Crystal, Symmetry, System, Functional, D(E) averaged from about 0.2 eV below to about 0.2 eV above E_F [states/eV per atom]
Y4RuNi3, P4/mmm, "(110)-oriented surface, d_slab = 7.1 Å", SOGGA, 0.879
Mo2RuCu, P4mm, "(110) surface, 6.7 Å film", GGA-PBEsol, 1.148
Ru3NiAl6, Amm2, "(010)-oriented surface, d_slab = 8.6 Å", EV93, 0.494
NbW5Mo4, P4/mmm, "(110)-oriented surface, d_slab = 6.7 Å", r²SCAN+SOC, 0.888
VMoO5 (vanadyl molybdate), Cm, "(010)-oriented surface, d_slab = 9.3 Å", HSE, 0.232
MoCo3Si5, P3m1, "(11-20)-oriented surface, d_slab = 5.7 Å", r²SCAN+rVV10, 0.524
Ti2InN, R-3m, "(11-20)-oriented surface, d_slab = 7.7 Å", r²SCAN, 0.646
La2Au6Al, P-3m1, "(11-20) surface, 9.4 Å film", r²SCAN, 0.412